Computed values

crystal; space group; method; E_f [eV atom⁻¹]; observed
CuHg2GaS4; I-42m, no. 121; DFT (r2SCAN); -0.44; -
Ba4Hf3O10; I4/mmm, no. 139; DFT (r2SCAN); -3.58; -
Sr3CaTi4O12; C2, no. 5; hybrid DFT (HSE06); -3.27; -
double perovskite Sr2NdBiO6; -; DFT (r2SCAN); -2.59; -
alpha-B; R-3m; DFT (r2SCAN); 0.00; B (amorphous): formation enthalpy 0.9 kcal/mol (298.15 K, relative to beta crystalline boron)
Cu2TeSe2; C2/m, no. 12; r2SCAN+rVV10; 0.03; -
Pr2Pd4P3; I-4m2, no. 119; DFT (r2SCAN); -1.15; -
witherite (BaCO3); Pnma; hybrid DFT (HSE06); -2.37; formation enthalpy -2.5144 eV/atom (witherite)
Ba2MgTe3; Pnma; DFT (r2SCAN); -1.76; -
Ti5N4; I4/m, no. 87; DFT (r2SCAN); -1.81; -
delafossite AgGaO2; R-3m, no. 166; r2SCANh; -1.43; -
defect chalcopyrite ZnGa2Te4; -; r2SCAN+rVV10; -0.45; -
SrPbO2; P2_1/m, no. 11; DFT (r2SCAN); -2.09; -
CaHg3; P6_3/mmc, no. 194; r2SCAN+rVV10; -0.46; formation enthalpy -180 kJ/mol (298 K, Knudsen effusion mass spectrometry)
NaHgBr3; Pnma, no. 62; r2SCAN+rVV10; -1.00; -
Sr2CuGeSi2; Fmmm, no. 69; DFT (r2SCAN); -0.57; -
FeRh3; P63/mmc; DFT (r2SCAN); -0.10; -
chalcopyrite CuGaTe2; -; DFT (r2SCAN); -0.35; formation enthalpy -0.4358 eV/atom
AcBN2; P-1, no. 2; DFT (r2SCAN); -1.50; -
wolframite-type MgWO4; P2/c; r2SCAN+U; -2.60; formation enthalpy -1516 kJ/mol, or -2.619 eV/atom (298 K)
WBe2; Fd-3m; DFT (r2SCAN); -0.32; -
KO3; I4/mcm; r2SCAN+U; -0.78; formation enthalpy -62.2 kcal/mol (298 K)
AgMgGaTe3; C2221; r2SCAN+rVV10; -0.53; -
LaIrO4; P2_1/c, no. 14; DFT (r2SCAN); -2.06; -